DFT results

With PBEsol on r2SCAN+rVV10 geometries, we obtain for a free-standing (111) slab of polar orthorhombic (Pca21) HfO2 with 6 cation layers (polar axis c, 1×2 cell, with 2 × (OH⁻ added on the positive face and H⁺ added on the negative face), doped with 2 La for Hf and 1 O vacancy per 90 Å² cell, dopants in the outermost cation layer at the polarization's positive face) (remark: not checked against measurements) a dopant solution energy (source: hexagonal La2O3, sink: monoclinic HfO2) of -1.535 eV per La. With one-shot HSE06 on r2SCAN+rVV10 orbitals and geometries, we obtain for a free-standing (111) film of 6 cation layers cut from polar orthorhombic (Pca21) ZrO2 (polar axis c, with 1 × (OH⁻ added on the positive face and H⁺ added on the negative face), doped with 1 La for Zr and 1 interstitial H per 46 Å² cell, dopants in the middle layers) (remark: not checked against measurements) an energy of solution of hexagonal La2O3 with uptake of H2O and formation of monoclinic ZrO2 of 0.439 eV per La. With r2SCAN+rVV10, we obtain for a freestanding (111) film of cubic-phase CeO2 (fluorite, space group Fm-3m) with a thickness of 6 cation layers (1×2 cell, bare, doped with 2 La for Ce and 1 O vacancy per 102 Å² cell, dopants in the middle layers) (remark: not checked against measurements) a solution energy (taking up hexagonal La2O3 and giving off fluorite CeO2) of 0.265 eV per La and an abs. change in face-to-face E_vac offset (doped vs. undoped) of 0.12 eV. Calculations on a (0001)-cut slab of B4 (wurtzite, P63mc) AlN with 7 cationic layers and vacuum on both sides (2×2 cell, with 3 × (OH⁻ added on the positive face and H⁺ added on the negative face), doped with 1 La for Al per 33 Å² cell, dopants in the outermost cation layer at the polarization's negative face) with PBEsol on r2SCAN+rVV10 geometries (remark: not checked against measurements; includes a lasting rearrangement of the host) yield a solution energy (taking up rock-salt LaN and giving off wurtzite AlN) of 1.462 eV per La.